DFT results

* monoclinic Tl2SnCl4F2 (C2/m, #12): r²SCAN+rVV10 mh at 14° to [001] 0.63 mₑ, hole effective mass at 14° from the normal to the bc plane 0.79 mₑ, hole effective mass along b 1.4 mₑ
* trigonal BaAg2MgV2O8 (P-3, #147): r²SCAN CBM effective mass 8.70 mₑ
* tetragonal Pt2AuAl (P4/mmm, #123): r²SCAN average Bader volume of Pt 18.9 Å3, average Bader volume of Au 17.4 Å3, average Bader volume of Al 5.9 Å3
* orthorhombic La3Cu2Zn3 (Cmcm, #63): r²SCAN worst-axis resistivity scaling figure of merit ρ0 × λ 29.1 ×10⁻¹⁶ Ω m²
* orthorhombic RhSbTe (Pca2_1, #29): r²SCAN bulk elastic modulus 113 GPa
* orthorhombic Cr2SeS2 (Immm, #71): r²SCAN CBM effective mass 0.81 mₑ
* monoclinic SrRuAl11 (C2/m, #12): r²SCAN occupation n_4d per Ru atom 7.7, Ru 4d-band center vs. EF (occupied states) -2.86 eV, occupation n_3p per Al atom 2.1, Al 3p-band center vs. EF (occupied states) -4.15 eV
* PbSnPoSe (R3m): r²SCAN+rVV10 Vzz(Se) -4.41 ×10²¹ V/m², electric field gradient asymmetry η at the selenium nucleus 0.00
* monoclinic RbKSb2S4 (C2, #5): r²SCAN+rVV10 unsigned quadrupole coupling constant (QCC) of K 1.93 MHz, frequency of the uppermost K NQR line 1.01 MHz
* Zr2MnAl3 (P63/mmc): r²SCAN Zr 4d PDOS at EF (states/eV/Zr atom) 0.85, Mn 3d PDOS at EF (states/eV/Mn atom) 0.49, Al 3p PDOS at EF (states/eV/Al atom) 0.12
* trigonal Cs3Mn2SnBr9 (P-3m1, #164): r²SCAN+U+rVV10 V/N 33.4 Å^3/atom
* Sc6RuBi2 (P-62m): r²SCAN (remark: metallic, and in good metals electrons carry most of the heat) B/G ratio 1.88, longitudinal sound velocity 4.50 km/s, sound velocity vT (shear mode) 2.51 km/s, mean acoustic wave velocity 2.79 km/s, θD 292 K, lower limit of lattice thermal conductivity 0.65 W/m·K
* Ti3CoAl3Si2 (P-62m): r²SCAN saturation magnetisation μ_0M_s 0.21 T, spin polarization of the density of states at the Fermi level 24 %
* orthorhombic Pd2CuSn (Pmma, #51): r²SCAN DOS at EF with SOC 0.56 per eV per atom
* tetragonal Mn6FeSnN2 (P4/mmm, #123): r²SCAN density of electronic states at εF 0.35 per eV per atom
* tetragonal TaAu2 (I4/mmm, #139): r²SCAN elastic shear modulus 54.9 GPa, Young's modulus E 150 GPa, Poisson coefficient 0.36, ρ 18.3 g/cm3, incompressibility K 182 GPa, universal anisotropy index A^U 0.40
* cubic CoIn4 (Im-3m, #229): r²SCAN average Bader volume of Co 14.7 Å3, average Bader volume of In 25.0 Å3
* tetragonal MnPt2Zn (I4/mmm, #139): r²SCAN λ_dip (reflectance) 620 nm, reflectance at the dip 58 %
* alpha″-cadmium arsenide: r²SCAN+rVV10 shortest Cd–As bond length 2.60 Å
* monoclinic C7H5N3OS (P2_1/c, #14): r²SCAN+rVV10 Vzz(O) 14.0 ×10²¹ V/m², electric field gradient asymmetry η at the oxygen nucleus 0.22, unsigned quadrupole coupling constant (QCC) of O 8.67 MHz, frequency of the uppermost O NQR line 2.58 MHz, Vzz(S) 21.2 ×10²¹ V/m², electric field gradient asymmetry η at the sulfur nucleus 0.65
* Y6Ru5Zn (Immm), 99Ru Mössbauer spectrum: r²SCAN average isomer shift relative to Ru metal -0.16 mm/s
* orthorhombic CsMoSbO6 (Ima2, #46): HSE theoretical Eg^dir 3.94 eV, theoretical SOC-corrected band gap 3.87 eV, theoretical smallest same-k valence-to-conduction gap with SOC 3.90 eV
* Sr5Pd2In (I4/mcm): r²SCAN elastic shear modulus 15.5 GPa, Young's modulus E 39.7 GPa, Poisson coefficient 0.28, ρ 4.70 g/cm3, incompressibility K 29.8 GPa, universal anisotropy index A^U 0.63
* Ag2MnGeTe4 (Pmn21): r²SCAN+rVV10 magnetic moment per atom 0.00 μB/atom
* MnTeS (P2/m): r²SCAN+rVV10 density of electronic states at εF 0.30 per eV per atom
* tetragonal ordered Zr0.5Ti0.5Al (P4/mmm, #123): r²SCAN absorption cross section per unit volume of a small sphere in water from 400 to 700 nm 16 μm²/μm³, absorption cross section per unit volume of a small sphere in water from 700 to 1350 nm 6.8 μm²/μm³
* monoclinic Tl2WF6 (P2_1/c, #14): HSE theoretical band gap 2.24 eV
* tetragonal Y5IrCu4 (P4/mmm, #123): r²SCAN density of electronic states at εF 0.67 per eV per atom
* tetragonal La2Sc2Ga2O (I4/mmm, #139): r²SCAN absorption cross section per unit volume of a small sphere in water from 400 to 700 nm 19 μm²/μm³, absorption cross section per unit volume of a small sphere in water from 700 to 1350 nm 6.0 μm²/μm³
* Rb2PaUS6 (Fm-3m): r²SCAN+rVV10 occupation n_4p per Rb atom 6.0, occupied Rb 4p band centre relative to the VBM -10.14 eV, occupation n_6d per Pa atom 2.8, occupation n_5f per Pa atom 1.7, occupied Pa 5f band centre relative to the VBM -1.61 eV, occupation n_6d per U atom 2.7
* trigonal Mg2ZnO3 (P-3m1, #164): r²SCAN mean Bader effective charge QB of Mg 1.75 e, mean Bader effective charge QB of Zn 1.32 e, mean Bader effective charge QB of O -1.60 e
* rhombohedral Nb2W3Mo2 (R-3m, #166): r²SCAN formation energy per atom -0.09 eV atom⁻¹